Within DFT-PBEsol, wurtzite GaN with B on 20.8% of the cation sites (stress-free, one quasi-random Ga38B10N48 cell, uniform polarization reversal through the layered hexagonal structure) (remark: the same calculation in r2SCAN+rVV10 missed its lab check; real films switch at far lower fields) is found to have an intrinsic coercive field for forward switching, from the steepest slope of the energy path of 38.6 MV/cm and an ideal coercive field from the steepest point of the switching energy profile, backward of 37.2 MV/cm.